First-principles data

| crystal | space group | functional | phonon thermal conductivity κ_ph in the direction where it is highest, from the Boltzmann equation with r2SCAN at 300 K [W/(m K)] |
|---|---|---|---|
| Pb2O3 | P21/c | r²SCAN | 2.16 |
| Cd3TeS2 | Fdd2 | r²SCAN+rVV10 | 2.68 |